| Compound | Method | d_min(adatom–Cu) at the lowest-energy adsorption site [Å] | z_ad − z_top(clean) at the lowest-energy site [Å] | Bader charge at the preferred adsorption site [e] | Adatom spin moment magnitude (Hirshfeld) at the preferred adsorption site [μ_B] |
|---|---|---|---|---|---|
| one Ir adatom on strained Cu(100) (ε_xx = ε_yy = +1.5%) | r2SCAN+rVV10 | 2.39 | 1.46 | -0.52 | 0.50 |